1. YbPd2Si (Pnma), (010) surface, 6.9 Å film: DFT (PBEsol) density of states within about 0.2 eV of the Fermi level 2.618 states/eV per atom